Computed values

crystal; symmetry; functional; lightness in the CIE L*a*b* color space; a* value; CIELAB b*; C* value in CIELAB color space
Cu5Au2; C2/m; r²SCAN; 84; 0.00; 9; 9